With r2SCAN with spin-orbit coupling, ΔSCF, we obtain for CaLu2O4 (Fd-3m) (ion: Sb3+) a Sb³⁺ Stokes shift of 2.22 eV.